compound & system & functional & remark & valence band maximum relative to that of the wurtzite film, aligned at the anions [eV] & conduction-band edge referenced to that of the wurtzite film, with anion-site alignment [eV] \\
\hline
GaN with 8.33% cation-site In doping in the layered-hexagonal (h-BN-type) phase, layers held planar & in-plane lattice fixed to that of wurtzite (0001) at -2% biaxial strain, one Ga44In4N48 special quasirandom structure & HSE06 on r²SCAN+rVV10 geometries & not checked against measurements & -0.29 & -0.30 \\
layered hexagonal (held flat) AlN with Zr on 6.25% of the cation sites and compensating vacancies on 2.08% of the cation sites & clamped to the wurtzite phase's (0001) plane at -2% biaxial strain, one quasi-random Al44Zr3N48 cell & HSE06 on r²SCAN+rVV10 geometries & not checked against measurements & 0.23 & 0.14 \\